Simulation summary

Calculations on Zr2VWMn4 [R-3m] with LDA yield a near-Fermi-level density of states (DOS, window half-width ≈ 0.2 eV) of 0.629 states/eV per atom.
Calculations on AlP (aluminium phosphide) [P-6m2] with PBEsol yield an average volume per atom of 16.4 A^3/atom.
Calculations on CdHgTe2 [Cm] with Stillinger-Weber (force field) yield an average volume per atom of 33.8 A^3/atom.
With r2SCAN, we obtain for Sr2AlTaO6 (strontium aluminum tantalate) [P4/mmm] (biaxially strained by +0.5% in the (001) plane) a strain along the (001) plane normal of -0.353 %.
Calculations on Ge2SbAlTe5 [P3m1] with PET-OMat-S (machine-learned potential) (remark: doubtful: it includes the strain energy of another functional's geometry) yield a ΔEf of -0.17 eV per atom.
With PBEsol, we obtain for ZrPt3Si3Ge [Pm] (under 12 GPa) an average volume per atom of 14.7 A^3/atom.
Calculations on a 2D sheet of NiCl2 (nickel dichloride) with PET-OMat-S (machine-learned potential) yield a lowest zone-center optical phonon frequency (negative if imaginary) of 158.7 cm⁻¹.
Calculations on chalcopyrite CuInSe2 [I-42d] (+0.75% biaxial strain in the (001) plane) with PET-OMat-S+D3(BJ) (machine-learned potential) yield a strain energy of 0.440 meV/atom and an average of the two in-plane principal stresses (tension taken as positive) of 0.379 GPa.